Calculated properties

Dissolved Hf in ZrSi2 in Cmcm, #63 (rich limits set by the pure elements or spontaneous vacancies, ignoring other compounds) was studied in RPBE on r²SCAN geometries (remark: the same calculation in r2SCAN missed its lab check), where its equilibrium activation energy Q for diffusion via Zr vacancies in the Zr-rich limit, measured from its lowest-energy site equals 8.06 eV and its equilibrium activation energy for diffusion by the Zr vacancy mechanism, relative to its most stable site (Si-rich limit) equals 6.40 eV.